Calculated properties

With HSE06+D3, we obtain for cubic potassium iodide (KI) (space group Fm-3m) a high-frequency relative permittivity of 2.82. In the lab, it shows an electronic permittivity of 2.62 (square of refractive index).

Calculations on Sc2Al (space group P63/mmc) with BEEF-vdW yield a unit cell dimension a of 4.890 Å and a unit-cell parameter c of 6.141 Å. When it is measured, a = 4.888, c = 6.166 Å (Ni2In type, powder, X-ray diffraction).